ωB97X-D3(BJ) gives gaseous AsCl2 (name: arsenic dichloride) an As–Cl distance (center to ligand) of 2.151 angstrom and a θ(Cl–As–Cl) of 100 deg.